Computed values

HISS run on tetragonal Tl2PtCl4Br2 in I4/mmm, (101) slab, 22.8 Å slab finished: computed lowest direct bandgap = 3.249 eV
r²SCAN+D3(BJ) run on tetragonal Zr3Se in I-4, (100) slab, 11.0 Å slab finished: E_vac − EF = 3.22 eV
HSE06 hybrid DFT run on SrAg2GaSi, (100)-oriented film, ca. 9 Å thick, in the ordered crystal's own setting, outermost Ag sites occupied by Zn finished: E_vac − EF = 3.53 eV
HSE06+D3(BJ) run on triclinic ZrMo3S7Cl in P1, pair in the close arrangement (remark: doubtful: it includes the strain energy of another functional's geometry) finished: pair interaction energy (negative = attractive) = 0.382 eV
HSE06 hybrid DFT run on Hf2Au8Zn in C2/m, neutral Zn interstitial, 33-atom cell finished: N(E) within ~0.4 eV of EF = 0.282 states/eV per atom
DFT (PBEsol) run on CoCu2 in I4/mmm, Fe substituting for Cu, 10% Fe finished: lattice constant a = 2.474 Å, lattice parameter c = 10.82 Å, average nearest-neighbor distance at the 12-coordinate dopant site = 2.502 Å, atomic volume change ΔΩ/Ω0 = 0.006 %
HSE06 hybrid DFT run on orthorhombic ordered AlAs0.2Sb0.8 in Imm2, neutral Sb vacancy defect (site 1 of 2), 50-atom host supercell finished: computed largest gap near EF = 0.402 eV, computed electronic gap between occupied and empty levels = 0.380 eV, net magnetic moment of the simulation cell (spin only) = 1 μB, highest spin magnetic moment among all atomic sites = 0.089 μB
vdW-DF3-opt1 run on tetragonal Hf6FeNi in I4/mmm finished: N(E) within ~0.2 eV of EF = 1.058 states/eV per atom